First-principles data

Task: estimate the HSE06 result for Ge2AlTaO6 (space group R-3m).
Answer: transverse acoustic velocity v_T in polycrystalline form 3.737 km s⁻¹ and elastic Debye temperature θ_D 541.8 K

Q: What does r²SCAN give for Au2AgIn2Sn (space group P-4m2) (-1.5% biaxial strain in the (001) plane)?
A: The strain perpendicular to the (001) plane is 2.587 %.

Task: estimate the HSE06+D3(BJ) result for Sr2SCl2 (space group P-3m1).
Answer: minimum optical phonon frequency ω_min at the Γ point (imaginary modes negative) 84.23 cm^-1

Q: What does r²SCAN give for Mg2Sc4Pd3Zn3 (space group Imm2)?
A: The formation energy per atom is -0.6 eV/atom.